Computed values

Compound  Symmetry  Case  Functional  Remark  Engineering tensile strain at the peak stress [%]
cubic C  Fd-3m, cubic  in tension along [100], other stresses relaxed  RPBE  not checked against measurements  37.5
cubic Cu  Fm-3m, cubic  in tension along [110], other stresses relaxed  PBEsol  not checked against measurements  7.5